First-principles data

Q: What does MACE-MPA-0 (machine-learned potential) give for CrMg3N4 [C2/m]?
A: The polycrystalline shear modulus in the Voigt-Reuss-Hill approximation is 50.43 GPa, the E_Hill is 131.2 GPa, the isotropic Poisson ratio (VRH) is 0.301, the longitudinal wave velocity of the polycrystalline aggregate is 7.494 km s⁻¹, the aggregate shear-wave velocity V_S is 3.999 km s⁻¹ and the Debye temperature derived from elastic moduli is 582.4 K.

Q: What does PBEsol give for MoPt5 [P-62m]?
A: The atomic volume is 15.0 Å³ per atom.

Q: What does WC give for CoFe2Pd3 [Cm]?
A: The mean density of states in a window of roughly ±0.2 eV centred on E_F is 0.802 states/eV per atom, the spin polarisation of the electronic states near the Fermi level is -61.19 % and the maximum local spin moment is 2.855 μ_B.

Task: estimate the vdW-DF-cx result for W3Se3S2Te [Cm].
Answer: calculated bandgap energy 0.85 eV

Task: estimate the PET-OMat-S (machine-learned potential) result for FeV2Si2 [P4/mbm] (remark: doubtful: it relaxed to a cell whose proportions differ from the given one's by over 8%).
Answer: bulk elastic modulus 186 GPa

Task: estimate the rigid-ion Morse (force field) result for manganese metagermanate [R32] (remark: not the ground state).
Answer: elastic stiffness c44 81.03 GPa, isotropic Poisson ratio (VRH) 0.291, longitudinal wave velocity of the polycrystalline aggregate 7.213 km s⁻¹, aggregate shear-wave velocity V_S 3.914 km s⁻¹ and Debye temperature derived from elastic moduli 596.6 K
Experimentally, MnGeO3 (ilmenite structure, R-3) has a longitudinal speed of sound of 6.96 km/s (polycrystal) and a transverse speed of sound of 3.61 km/s (polycrystal). Experimentally, MnGeO3 (orthopyroxene (enstatite type), Pbca) has a Debye temperature of 230 K (calorimetric, from heat capacity between 15.6 and 29 K).

Q: What does HSE06 give for Li2In2Te3S [C2]?
A: The calculated bandgap energy is 2.26 eV.

Q: What does N12-SX give for Al3In2P3S3 [Pmm2]?
A: The calculated bandgap energy is 2.48 eV.